compound; space group; case; theory; remark; result
polar orthorhombic (Pca21) HfO2 with Ti on 12.5% of the cation sites; -; clamped to the polar phase's (111) plane at 0% biaxial strain, in its own lowest orientation, one quasi-random Hf28Ti4O64 cell; DFT (PBEsol); not checked against measurements; energy relative to the polar Pca21 film 0.0 meV per formula unit
zinc-blende gallium arsenide; F-43m, #216; Zn(Ga)-V(As) complex, overall spin moment 0 μB when the defect charge is 0, 1 μB when it is -1, metastable arrangement when it is 0; hybrid DFT (HSE06); "one charge is never the lowest (negative U); such values missed their lab check"; "relaxation energy (charge 0, from the geometry of charge -1) 0.38 eV; relaxation energy (charge -1, from the geometry of charge 0) 0.49 eV"
AlH(CH3) adsorbed on Al/Sc-terminated Al3Sc(111) precovered with 8.6 Br per nm²; -; 1.16 nm² cell; RPBE//rev-vdW-DF2; "the same calculation in rev-vdW-DF2 missed its lab check on clean surfaces; an adsorbed state may be short-lived"; "formation energy (against Al(s) and CH4(g)) 1.21 eV; change in adsorption energy from the clean surface (positive if weaker) 1.15 eV"
layered hexagonal (held flat) GaN with Be on 16.7% of the cation sites and Hf on 16.7% of the cation sites; -; stress-free, one quasi-random Ga32Be8Hf8N48 cell; r2SCAN+rVV10; not checked against measurements; "lattice constant a 3.297 Å; lattice constant c 4.739 Å"
hexagonal lanthanum oxide; -; Si(La) defect, overall spin moment 1 μB when the defect charge is 0, 0 μB when it is -1, metastable arrangement when it is -1; DD-r2SCAN; "one charge is never the lowest (negative U); depends on the cell's size"; "transition level above valence band (0/-1) 5.42 eV; transition level below conduction band (0/-1) 0.61 eV"
OsAl; Pm-3m, #221; helium trapped by the aluminum vacancy, 7 Al and 7 Os around He, with one Os hop giving V_Os + Os_Al; r2SCAN+rVV10 on rescaled r2SCAN geometries; "not checked against measurements; the lone vacancy reconstructs, with one Os atom moved from its own site to a site of Al"; "binding energy of interstitial He to the vacancy (positive if they attract, without zero-point energy) 3.30 eV; binding energy of interstitial He to the vacancy (positive if they attract, with zero-point energy from r2SCAN) 3.30 eV"
the reaction SiHCl3* → SiHCl2* + Cl* on Co/Si-terminated CoSi(100) precovered with 1.3 iPr-amd per nm²; -; 1.56 nm² cell, iPr-amd: N,N'-diisopropylacetamidinate; harmonic transition-state theory on RPBE//rev-vdW-DF2; "any barrier to entering the layer is left out; the saddle is mainly another motion than the bond's breaking"; log10 of the reaction probability per collision from the gas (300 °C, if the layer doesn't block it) -15.2
copper; Fm-3m, #225; Mo randomly substituted for Cu, 2.9 defects per 100 lattice sites, initialized ferromagnetically, no phonons, orientationally averaged, Mott two-current model without spin mixing; r2SCAN + Kubo-Greenwood on PBEsol geometries; "over 15% unsure, as the sampled cells differ; spin mixing could raise it; this functional tends to overestimate metals' moments; relaxed without spin"; "residual resistivity 40.4 μΩ cm; residual resistivity per defect concentration 14 μΩ cm per % of sites"
wurtzite gallium nitride; -; Zr(Ga) defect, defect charge of +1; PBEsol (partly with r2SCAN force constants) + T-matrix; "not checked against measurements; the defect's scattering is probably a little low; a charged defect's resonance can depend on the cell's size; from a small supercell, whose images affect the defect strongly"; lowest resonant phonon-scattering frequency (sharp or broad, from the scattering phase shifts) 3.7 THz
substitutional Ti at the Co site 1.9 Å below the Co/Si-terminated CoSi2(110) surface; -; off-site relaxation of Ti; RPBE on rescaled rev-vdW-DF2 geometries; "the same calculation in rev-vdW-DF2 missed its lab check on pure metals; metastable, as the impurity lies lower away from the site"; substitution energy (Ti taken from solid Ti, Co returned to ferromagnetic solid Co) 1.31 eV
baddeleyite (zirconia); -; Mg(Zr)-Nb(Zr) complex, charge -2, spin 1/2, about C1 symmetry, nucleus: O with 3 Zr at 2.15 to 2.26 Å and 1 Nb at 2.21 Å, 2.21 Å from the atom with the most spin; hybrid DFT (HSE06); -; "principal ¹⁷O hyperfine value (smallest in size) 3.77 MHz; principal ¹⁷O hyperfine value (middle in size) -4.32 MHz; principal ¹⁷O hyperfine value (largest in size) 4.50 MHz; core-polarization part of the isotropic ¹⁷O hyperfine coupling 0.99 MHz"
MoF6* + Si* -> MoF5* + SiF* on Mo (111); -; -; harmonic transition-state theory on RPBE//rev-vdW-DF2; "the path may rise further; only an estimate, as no saddle converged"; "log10 of the forward rate constant in s⁻¹ (200 °C, per site at unit coverages) 3.1; log10 of the forward rate constant in s⁻¹ (300 °C, per site at unit coverages) 4.6; log10 of the forward rate constant in s⁻¹ (400 °C, per site at unit coverages) 5.6; log10 of the backward rate constant in s⁻¹ (300 °C, per site at unit coverages) -4.1"